Pu1 S6 Tl3 Y2 in C2/m; r2SCAN+rVV10; field gradient Vzz (Y): 1.83 ×10²¹ V/m²; field gradient's asymmetry (Y): 0.07
Cu2 Mn1 Ni1 in P4/mmm; r2SCAN; field gradient Vzz (Mn): 1.63 ×10²¹ V/m²; field gradient's asymmetry (Mn): 0.00; quadrupole coupling size (Mn): 13.0 MHz; highest NQR line (Mn): 3.90 MHz; field gradient Vzz (Ni): -1.30 ×10²¹ V/m²; field gradient's asymmetry (Ni): 0.00
Ag2NiVS4 in P-42m; r2SCAN; field gradient Vzz (Ag): -5.80 ×10²¹ V/m²; field gradient's asymmetry (Ag): 0.80; field gradient Vzz (Ni): -14.4 ×10²¹ V/m²; field gradient's asymmetry (Ni): 0.32; quadrupole coupling size (Ni): 56.5 MHz; highest NQR line (Ni): 28.7 MHz
As1 Ba1 F1 Rh1 in P4/nmm; r2SCAN; field gradient Vzz (Ba): -5.55 ×10²¹ V/m²; field gradient's asymmetry (Ba): 0.00; quadrupole coupling size (Ba): 31.7 MHz; highest NQR line (Ba): 15.8 MHz; field gradient Vzz (Rh): 0.20 ×10²¹ V/m²; field gradient's asymmetry (Rh): 0.00
Ag1 Ba1 Ga2 Zn1 in I-4m2; r2SCAN; field gradient Vzz (Zn): 0.08 ×10²¹ V/m²; field gradient's asymmetry (Zn): 0.00; quadrupole coupling size (Zn): 0.250 MHz; highest NQR line (Zn): 0.075 MHz; field gradient Vzz (Ga): -2.14 ×10²¹ V/m²; field gradient's asymmetry (Ga): 0.19
Cu3 La2 Si1 in Fmmm; r2SCAN; field gradient Vzz (Si): -0.52 ×10²¹ V/m²; field gradient's asymmetry (Si): 0.14
La3CoIn in C2/m; r2SCAN; field gradient Vzz (Co): 7.81 ×10²¹ V/m²; field gradient's asymmetry (Co): 0.50; quadrupole coupling size (Co): 79.3 MHz; highest NQR line (Co): 16.6 MHz; field gradient Vzz (In): 4.86 ×10²¹ V/m²; field gradient's asymmetry (In): 0.12
Ba2 I1 O6 Rb1 in R-3; r2SCAN; field gradient Vzz (Rb): 4.95 ×10²¹ V/m²; field gradient's asymmetry (Rb): 0.00; quadrupole coupling size (Rb): 16.0 MHz; highest NQR line (Rb): 7.99 MHz; field gradient Vzz (Ba): 6.86 ×10²¹ V/m²; field gradient's asymmetry (Ba): 0.00
Au1 Ga3 Mg1 in P2₁/m; r2SCAN; field gradient Vzz (Mg): 1.23 ×10²¹ V/m²; field gradient's asymmetry (Mg): 0.06; quadrupole coupling size (Mg): 5.90 MHz; highest NQR line (Mg): 1.77 MHz
Ga1 Hf3 Mn8 in P3m1; r2SCAN; field gradient Vzz (Ga): -3.04 ×10²¹ V/m²; field gradient's asymmetry (Ga): 0.94; quadrupole coupling size (Ga): 12.6 MHz; highest NQR line (Ga): 7.16 MHz
ScMg2Zr4 in Cmmm; r2SCAN; field gradient Vzz (Sc): -1.63 ×10²¹ V/m²; field gradient's asymmetry (Sc): 0.15; quadrupole coupling size (Sc): 8.69 MHz; highest NQR line (Sc): 1.86 MHz; field gradient Vzz (Mg): -0.87 ×10²¹ V/m²; field gradient's asymmetry (Mg): 0.97
Si1 Sn1 Te3 in C2/m; r2SCAN+rVV10; field gradient Vzz (Sn): 10.4 ×10²¹ V/m²; field gradient's asymmetry (Sn): 0.92; field gradient Vzz (Si): -1.19 ×10²¹ V/m²; field gradient's asymmetry (Si): 0.96